DFT results

Task: estimate the r²SCAN result for the Mo-N pair (Mo on Cu's site and interstitial N) in Cu [Fm-3m] (108-site supercell, 1.84 Å apart, sharing 4 host neighbours, N beside 5 Cu).
Answer: change in the relaxation volume on pairing 0.6 Å³, largest displacement of a host atom 0.18 Å, Bader charge of Mo 0.86 e, shortest Mo-Cu distance 2.56 Å, displacement of Mo off the lattice site 0.08 Å and Bader charge of N -1.23 e